Compound	Symmetry	System	Functional	Remark	Overall reaction energy per atom removed [eV]
bulk crystalline ZrF₄	C2/c	etch reaction ZrF4(s) + 2 CH3OH(g) → ZrF2(OCH3)2(g) + 2 HF(g)	r2SCAN+rVV10	-	3.43
bulk crystalline ZnCl₂	Pna21	etch reaction ZnCl2(s) + H(Me2amd)(g) → ZnCl(Me2amd)(g) + HCl(g) (Me2amd = N,N'-dimethylacetamidinate)	rev-vdW-DF2//r2SCAN+rVV10	only r2SCAN+rVV10 has a lab check's verdict	1.81
GaF₃(011̄2) + 1 GaF₃ unit	-	reaction Ga* + 3 F* + 2 HCl(g) → GaFCl2(g) + 2 HF(g) at the added Ga atom (originally bonded to 6 F), 2.01 nm² cell	ωB97M-V//r2SCAN+rVV10	r2SCAN+rVV10 missed its lab check on which materials etch	1.98
fluorinated (1̄11)-oriented slab of monoclinic HfO₂ with 18.3 × 10¹⁴ fluorine atoms per cm²	-	reaction Hf* + 4 F* + 2 C2H6(g) → Hf vacancy + HfF2(C2H5)2(g) + 2 HF(g) at a top Hf atom (originally bonded to already come out onto the surface, 6.3 Å from its site, and has 6 F), in a rebuilt form of the surface, 1.31 nm² cell	r2SCAN+rVV10	this method missed its lab check on which materials etch; the surface has many rebuilt forms, and lower ones may exist; the surface is metastable, as it has a lower form	7.71
NiCl₂ (101̄4)	-	reaction Ni* + 2 Cl* + en(g) → Ni vacancy + NiCl2(en)(g) (en = ethylenediamine) at a top Ni atom (originally bonded to 5 Cl), 1.44 nm² cell	rev-vdW-DF2//r2SCAN+rVV10	not checked against measurements	0.85
bulk AlF3	R-3c	etch reaction AlF3(s) + 3 CH4(g) → Al(CH3)3(g) + 3 HF(g)	rev-vdW-DF2//r2SCAN+rVV10	only r2SCAN+rVV10 has a lab check's verdict	8.56
MgF₂ (110)	-	reaction Mg* + 2 F* + CH4(g) → Mg vacancy + MgF(CH3)(g) + HF(g) at a top Mg atom (originally bonded to 5 F), 1.58 nm² cell	HSE06-D3(BJ)//r2SCAN+rVV10	r2SCAN+rVV10 missed its lab check on which materials etch	7.86
fluorinated α-Al₂O₃ (0001) surface with an F coverage of 15.3 nm⁻²	-	reaction Al* + 3 F* + 2 NMe3(g) → Al vacancy + AlF3(NMe3)2(g) at a top Al atom (originally bonded to 3 O and 3 F), 1.37 nm² cell	ωB97M-V//r2SCAN+rVV10	not checked against measurements	1.56
amorphous-phase HfO₂, θ(F) = 6.7 nm⁻²	-	reaction Hf* + 4 F* + 3 Ga(NMe2)3(g) → Hf vacancy + HfF(NMe2)3(g) + 3 GaF(NMe2)2(g) at a top Hf atom (originally bonded to 5 F and 1 O), 1.19 nm² cell	HSE06-D3(BJ)//r2SCAN+rVV10	r2SCAN+rVV10 missed its lab check on which materials etch; one patch of a glass that a learned potential made; the surface is metastable, as it has a lower form	5.20
(1̄11) face of β-ZrF₄	-	reaction Zr* + 4 F* + 4 Sn(acac)2(g) → Zr vacancy + Zr(acac)4(g) + 4 SnF(acac)(g) at a top Zr atom (originally bonded to 6 F), 1.80 nm² cell	r2SCAN+rVV10	this method missed its lab check on which materials etch	1.90
Cu(111) carrying one adatom	-	reaction Cu* + HCl(g) + 2 PMe3(g) → CuCl(PMe3)2(g) + 0.5 H2(g) at the added Cu atom (originally bonded to 3 Cu), 1.37 nm² cell	rev-vdW-DF2//r2SCAN+rVV10	not checked against measurements	-1.87
bulk crystalline CoCl₂	R-3m	etch reaction CoCl2(s) + CH4(g) → CoCl(CH3)(g) + HCl(g)	r2SCAN+rVV10	-	4.26
bulk YF3	Pnma	etch reaction YF3(s) + C2H6(g) → YF2(C2H5)(g) + HF(g)	rev-vdW-DF2//r2SCAN+rVV10	only r2SCAN+rVV10 has a lab check's verdict	6.76
HfF₄ (100)	-	reaction Hf* + 4 F* + HNMe2(g) → Hf vacancy + HfF3(NMe2)(g) + HF(g) at a top Hf atom (originally bonded to 6 F), 1.52 nm² cell	HSE06-D3(BJ)//r2SCAN+rVV10	r2SCAN+rVV10 missed its lab check on which materials etch	4.27
bulk crystalline MgCl₂	R-3m	etch reaction MgCl2(s) + CO(g) → MgCl2(CO)(g)	RPBE//r2SCAN+rVV10	only r2SCAN+rVV10 has a lab check's verdict	1.21
fluorinated (111)-oriented slab of bixbyite In₂O₃ with 3.4 × 10¹⁴ fluorine atoms per cm²	-	reaction In* + 3 F* + 2 Zn(C2H5)2(g) → In vacancy + InF(C2H5)2(g) + 2 ZnF(C2H5)(g) at a top In atom (originally bonded to 3 O and 3 F), 1.78 nm² cell	rev-vdW-DF2//r2SCAN+rVV10	r2SCAN+rVV10 missed its lab check on which materials etch	4.29
glassy HfOF₂	-	reaction Hf* + 4 F* + 4 CH4(g) → Hf vacancy + Hf(CH3)4(g) + 4 HF(g) at a top Hf atom (originally bonded to 6 F), 1.39 nm² cell	ωB97M-V//r2SCAN+rVV10	r2SCAN+rVV10 missed its lab check on which materials etch; one site of one small amorphous model	12.64
bulk crystalline LaCl₃	P63/m	etch reaction LaCl3(s) + pyridine(g) → LaCl3(py)(g) (py = pyridine)	r2SCAN+rVV10	-	2.12
LiF (100)	-	reaction Li* + F* + PMe3(g) → Li vacancy + LiF(PMe3)(g) at a top Li atom (originally bonded to 5 F), 1.18 nm² cell	r2SCAN+rVV10	not checked against measurements	3.50
bare rutile-phase SnO₂(110) slab	-	reaction Sn* + 4 CH3OH(g) → Sn vacancy holding 4 H + Sn(OCH3)4(g) at a top Sn atom (originally bonded to 5 O), 1.29 nm² cell	ωB97M-V//r2SCAN+rVV10	r2SCAN+rVV10 missed its lab check on which materials etch; sensitive to the slab's thickness	-0.36
fluorinated wurtzite ZnO(10-10), with 11.9 F per nm²	-	reaction Zn* + 2 F* + HI(g) → Zn vacancy + ZnFI(g) + HF(g) at a top Zn atom (originally bonded to 4 F and 1 O), 1.34 nm² cell	ωB97M-V//r2SCAN+rVV10	r2SCAN+rVV10 missed its lab check on which materials etch; the surface is metastable, as it has a lower form	1.71
bulk crystalline LaF₃	P-3c1	etch reaction LaF3(s) + CH3COOH(g) → LaF2(CH3COO)(g) + HF(g)	HSE06-D3(BJ)//r2SCAN+rVV10	only r2SCAN+rVV10 has a lab check's verdict	4.16
glassy AlOF	-	reaction Al* + 3 F* + 2 H2(g) → Al vacancy + AlH2F(g) + 2 HF(g) at a top Al atom (originally bonded to 4 F and 2 O), in a rebuilt form of the surface, 1.39 nm² cell	RPBE//r2SCAN+rVV10	r2SCAN+rVV10 missed its lab check on which materials etch; one site of one small amorphous model	6.13
bare β-Ga2O3(010)	-	reaction Ga* + 3 CH3OH(g) → Ga vacancy holding 3 H + Ga(OCH3)3(g) at a top Ga atom (originally bonded to 3 O), 1.37 nm² cell	HSE06-D3(BJ)//r2SCAN+rVV10	r2SCAN+rVV10 missed its lab check on which materials etch; the surface is metastable, as it has a lower form	-1.86
InF₃ (011̄2)	-	reaction In* + 3 F* + 2 SiCl4(g) → In vacancy + InFCl2(g) + 2 SiFCl3(g) at a top In atom (originally bonded to 6 F), 1.17 nm² cell	r2SCAN+rVV10	this method missed its lab check on which materials etch	2.73